r2SCAN+rVV10//rev-vdW-DF2 predicts that the reaction AlH(dmap)* → AlH* + dmap* on Al/Ni-terminated NiAl(110) (dmap: 1-dimethylamino-2-propoxide) (remark: the same calculation in rev-vdW-DF2 missed its lab check) has an activation barrier from the adsorbed reactant of 1.73 eV. RPBE gives adsorbed N2H4 on the distorted bare c-TaN(100) surface (associative (non-dissociative) adsorption at 0.65 nm⁻²) (remark: the thin slab distorts; the surface is metastable, as it has a lower form) a shortest bond from adsorbate N to surface Ta of 2.43 Å. PBE0-D3(BJ)/SMD//B3LYP-D4 gives the aqueous cleavage of the Si-O bond of SiF3-OPO(OH)2 (a cluster model of phosphosilicate glass) by water (helped by H3PO4) (explicit solvation by 3 further H2O, 1 mol dm⁻³ etchant, by an associative mechanism) (remark: this method missed its lab check) a Gibbs energy barrier at 25 °C (largest rise from the reactants or any minimum reached first) of 21.7 kJ/mol and a log10 of the Eyring rate per bond in s⁻¹ (25 °C, 1 mol/L of etchant) of 9.0. transition-state theory on RPBE with r2SCAN+rVV10's prefactor gives a single W adatom on bare NiSi(010), in the setting Pnma, whose b is the shortest axis (remark: the same calculation in r2SCAN+rVV10 missed its lab check on barriers; the thin slab distorts; the surface is metastable, as it has a lower form) a rate per path of hopping in the easiest direction (25 °C) of 8.8e-28 s⁻¹, a rate per path of hopping in the easiest direction (100 °C) of 8.9e-20 s⁻¹, a rate per path of hopping in the easiest direction (250 °C) of 1.2e-10 s⁻¹ and a rate per path of hopping in the easiest direction (400 °C) of 1.4e-05 s⁻¹. HSE06 on r2SCAN geometries gives a Zn atom (bonded to 4 O; 3.88 Å from the defect) at interstitial H (charge -1; as H on metal; nearest metals Zn at 1.6 Å, Zn at 2.7 Å, Zn at 2.8 Å, Zn at 3.0 Å and Zn at 3.2 Å) in non-crystalline Ga-Zn oxide of metal composition Ga:Zn = 1:5 (remark: such values missed their lab check; a learned potential made the glass; usually not the lowest form at this charge; includes a lasting rearrangement of the glass) a quadrupole coupling C_Q of ⁶⁷Zn of 15.9 MHz. HSE06 predicts that interstitial-type O defect near the boundary of non-crystalline HfO2 on non-crystalline SiO2 (z = 0.3 Å into a-HfO2 (z = 0 at interface 2), nearest bonded atoms 2 O at q = +2, 1 Hf and 1 Si at q = -2, εF = ε_VBM of a-HfO2, μ set by molecular O2) (remark: one site in one model; the defect moves or rebonds away from this site; not checked against measurements) has a formation energy (charge -1) of 3.49 eV. HISS predicts that an H2O impurity (one molecule, intact or as two OH) in amorphous 1:1:2 In-Ga-Zn oxide (at a site beside a void where it rests at charge 0 as two hydroxyls, with O bonded to Zn at 1.94 Å, Zn at 2.00 Å, In at 2.35 Å, and O bonded to Zn at 2.05 Å, In at 2.21 Å) (remark: a learned potential made the glass; not checked against measurements, and a related check on crystals missed; one site in one model; includes a lasting rearrangement of the glass) has an energy as two hydroxyls less that as the whole molecule of -1.09 eV. TASK on r2SCAN geometries predicts that Ga-substituted SiGe (F-43m, 1.56% Ga occupancy on the Ge site, 3.7×10²⁰ cm⁻³) (chemically ordered alloy, periodic neutral impurities, r2SCAN lattice of the undoped host, spin-orbit coupling neglected) (remark: not checked against measurements) has a band velocity relative to the undoped band's (corrected for the array's band folding, at the Fermi surface) of 0.99, a spectral weight kept by the unfolded band (at the Fermi surface) of 95 %, a share of the band on Ga (at the Fermi surface) of 2.7 % and a share of the band on the replaced atom before doping (at the Fermi surface) of 1.0 %. HSE06-D3(BJ)//r2SCAN+rVV10 gives the etch step (*Ge)2(*GeBr)GeBr → the surface without it + GeBr2(g) (GeBr2 leaving, with its neighbour's Br) on Ge(100)-(2×1) surface with every surface dimer terminated by one Br per atom (1.28 nm² slab cell) (remark: not checked against measurements; for the first to leave a perfect terrace) a reaction energy (to the adsorbed products, before desorption) of 3.05 eV. ωB97M-V//ωB97X-D3(BJ) gives the splitting of a free Si(O)H2 molecule into neutral SiH2 and O fragments (remark: not checked against measurements) a bond dissociation energy at 0 K of 6.19 eV. scalar-relativistic r2SCAN predicts that an isolated neutral Rb–Pb atom pair (lowest-energy state found, with respect to the isolated atoms) (remark: not checked against measurements; lacks spin-orbit coupling, which matters here) has an interaction energy (1.1 Å apart) of 183.6 eV, an interaction energy (1.2 Å apart) of 123.7 eV, an interaction energy (1.3 Å apart) of 84.90 eV, an interaction energy (1.4 Å apart) of 58.99 eV, an interaction energy (1.5 Å apart) of 41.32 eV and an interaction energy (1.6 Å apart) of 29.11 eV. rev-vdW-DF2 predicts that HCO adsorbed on Ru(10-15) precovered with 0.6 cymene per nm² (1.69 nm² cell, cymene: p-cymene) (remark: this method missed its lab check on clean surfaces; the search may have missed a lower arrangement of the layer; the clean surface's cell may differ in width) has a change in adsorption energy from the clean surface (positive if weaker) of -0.01 eV. r2SCAN+rVV10 gives the reaction SiH3CH3(g) → SiH2CH3* + H* (dissociative adsorption; SiH2CH3 goes to the Ge atom and H to the Si atom) at two bonded surface atoms (bare Si and bare Ge) on H-covered Si(110) surface, apart from the reacting sites (in-plane supercell area 1.25 nm²) a zero-point correction to the activation barrier (from the adsorbed state) of -0.02 eV, a zero-point correction to the transition-state energy (relative to the separated reactants) of 0.02 eV, a zero-point correction to the adsorption energy before reaction of 0.04 eV and a zero-point correction to the reaction energy (from the separated reactants to the product) of 0.06 eV. HSE06 predicts that Ir5Mg2GeB2 [P4/mbm, No. 127] (crystal structure from r2SCAN) has a mean Fermi velocity of 9.49 ×10⁵ m/s. r2SCAN gives D022-TiGa3 [I4/mmm] a lattice constant a of 3.7616 Å and a lattice constant c of 8.7313 Å. Experimentally, it has a = 3.79 Å (TiAl3 type (DO22)). r2SCAN+rVV10 gives MeCHO adsorbed on bare Cu(111) (associative (non-dissociative) adsorption at 1.14 nm⁻²) a deformation energy of the surface of 0.04 eV, a deformation energy of the adsorbate of 0.02 eV, an interaction energy of the deformed adsorbate and surface of -0.57 eV and a nonlocal dispersion term of the adsorption energy of -0.21 eV. harmonic transition-state theory on optB88-vdW//rev-vdW-DF2 gives the reaction CH3NH2* → CH2NH2* + H* on Mo(321) (remark: the same calculation in rev-vdW-DF2 missed its lab check on barriers) a log10 of the forward rate constant in s⁻¹ (200 °C) of 5.9, a log10 of the forward rate constant in s⁻¹ (300 °C) of 7.0, a log10 of the forward rate constant in s⁻¹ (400 °C) of 7.7, a log10 of the backward rate constant in s⁻¹ (300 °C, per site at unit coverages) of 0.6 and a log10 of the reaction probability per collision from the gas (300 °C) of 0.0. rev-vdW-DF2 predicts that the reaction Mo(N(CH3)2)2* + H* → Mo(N(CH3)2)* + HN(CH3)2* on Mo/N-terminated β-Mo2N(001) (remark: this method missed its lab check; the saddle is only one stage's, and another may be higher; DFT didn't follow the whole path) has an activation barrier from the separately adsorbed reactants of 1.58 eV. HSE06 on r2SCAN+rVV10 geometries predicts that polar orthorhombic (Pca21) Hf0.5Zr0.5O2 with Y on 6.25% of the cation sites and compensating vacancies on 1.56% of the O sites ((111) film at +1% biaxial strain, one quasi-random Hf15Zr15Y2O63 cell, uniform polarization reversal with oxygen crossing the cation planes, through Pbcm) has a calculated band gap (at the transition state) of 4.93 eV. HSE06 at r2SCAN's lattice gives S on O's site next to interstitial F in alpha-quartz SiO2 [P3221] (charge 0, C1 symmetry) a bond length F-Si (at the defect) of 1.594 Å. ωB97M-V//ωB97X-D3(BJ) gives the gas-phase dissociation GeMeBr3⁻ → GeMeBr2 + Br⁻ (remark: not checked against measurements) a dissociation energy at 0 K of 1.63 eV. scalar-relativistic Hartree-Fock gives an isolated neutral H–Ge atom pair (lowest-energy state found, with respect to the isolated atoms) (remark: not checked against measurements) an interaction energy (0.6 Å apart) of 43.89 eV, an interaction energy (0.7 Å apart) of 26.86 eV, an interaction energy (0.8 Å apart) of 16.18 eV, an interaction energy (0.9 Å apart) of 9.119 eV, an interaction energy (1 Å apart) of 4.602 eV and an interaction energy (1.1 Å apart) of 1.744 eV. r2SCAN with HSE06 band edges + a polaron self-interaction correction predicts that Ta on Ga's site in α-Ga2O3 [R-3c] (remark: spin-orbit coupling matters here, and is left out; less sure for a partly filled d or f shell; the host's gap may be too narrow) has a transition level above valence band (+2/+1) of 4.03 eV and a transition level below conduction band (+2/+1) of 0.60 eV. HSE06 (relaxed in HSE06) predicts that oxygen vacancy in amorphous indium–gallium–zinc oxide (In:Ga:Zn atomic ratio 2:1:1) (171-atom supercell, sample 5) (remark: a learned potential made the glass; not checked against measurements) has a long-range migration barrier from the deepest site (charge +2) of 1.45 eV. r2SCAN on r2SCAN+rVV10 geometries gives the reaction Si-H + NH3 → Si-NH2 + H2 of one molecule with one Si-H bond in hydrogenated amorphous silicon carbonitride (SiCN:H) with 21% H (modelled as Si46N32C26H28) (mean over 3 typical bonds) (remark: the same calculation in r2SCAN+rVV10 missed its lab check on reaction energies; the glass is a bond-switching model; this glass's gap and easiest reactions may be those of defects) a reaction energy (from the free gas and the empty glass, with the by-product removed to the gas, negative if favourable) of 0.17 eV. PBEsol on HSE06 geometries gives Al_Zr in hafnium zirconate [Pc, No. 7] (polar orthorhombic phase, Hf and Zr in alternate (001) planes, charge +1, spin 1, about C1 symmetry, nucleus: Zr with 7 O at 2.00 to 2.51 Å, 2.51 Å from the atom with the most spin) (remark: a lower, rearranged state exists; the isotropic part is numerically unsure by about 3 MHz; the isotropic part lacks core polarization) an isotropic ⁹¹Zr hyperfine coupling a of 3.02 MHz. transition-state theory on ωB97M-V//PBE0-D3(BJ) predicts that the gas-phase reaction Te(iPr)2 + HF → Te(iPr)F + C3H8 (remark: not checked against measurements; the barrier from the reactants' complex may be much higher) has a log10 of the rate per molecule in s⁻¹ under 100 Pa of the co-reactant (200 °C) of -19.8, a log10 of the rate per molecule in s⁻¹ under 100 Pa of the co-reactant (300 °C) of -15.8 and a log10 of the rate per molecule in s⁻¹ under 100 Pa of the co-reactant (400 °C) of -12.9. HSE06 gives near-interface V_O, monoclinic ZrO2(001) on amorphous SiO2 (d = 0.6 Å from interface 1 into a-SiO2, first shell 1 Si / 1 Zr) (remark: one site in one model; this method missed its lab check; includes rebonding) a vertical level above valence band of monoclinic ZrO2 (charge -1 to 0) of 3.96 eV, a relaxation energy after the vertical transition (charge -1 to 0) of 1.03 eV and a mass-weighted displacement ΔQ between the charge states (0/-1) of 3.4 amu^½ Å. r2SCAN+rVV10 gives the reaction Si-O + NH3 → Si-NH2 + H-O of one molecule with one Si-O bond in organosilicate glass (SiCOH) with one methyl group to each Si (modelled as Si22C22O33H66) (at one 1.63 Å bond picked for a low transition state, with the attacked Si bonded to 3 O and 1 C, and the leaving O to 2 Si at an angle of 140° to the bond) (remark: the glass is a bond-switching model) a calculated gap of the cell at Γ (before the molecule comes) of 5.91 eV, a calculated gap of the cell at Γ (with the molecule beside it, before it reacts) of 5.45 eV, a calculated gap of the cell at Γ (at the transition state) of 4.69 eV and a calculated gap of the cell at Γ (in the product) of 5.37 eV. r2SCAN gives Cd-doped orthorhombic Pbcn Hf0.5Zr0.5O2 with 3.12% of cation sites doped and charge-compensating O vacancies on 1.56% of O sites (zero external stress, random alloy modelled by one Zr16Hf15CdO63 SQS) (remark: not checked against measurements) a shortest edge of the pseudocubic cell of 4.962 Å, a middle edge of the pseudocubic cell of 5.233 Å and a longest edge of the pseudocubic cell of 5.732 Å. r2SCAN gives Cd_Si in β-trisilicon tetranitride (total magnetization (μB): 1 for q = +1, 2 for q = 0) (remark: the spin is unsure; a lower electronic state was found; one charge would lose its carrier to a band; from an extrapolated curve; such values missed their lab check) a relaxation energy (charge +1, from the geometry of charge 0) of 5.63 eV. PBEsol ΔSCF on r2SCAN+rVV10 geometries predicts that a surface Co atom (bonded to 7 Si, and to P of the adsorbate; 0.4 Å below the adsorbate-free surface's top heavy atom) beside intact adsorbed PH3 on clean CoSi2(111) with the surface stacking sequence Si/Co/Si (0.91 nm⁻² coverage) (remark: its lab check passed, but had no case like this; its calibration, in a metal, may not carry over) has a core-level Co 2p3/2 binding energy (from the Fermi level, calibrated to one measured line) of 778.64 eV.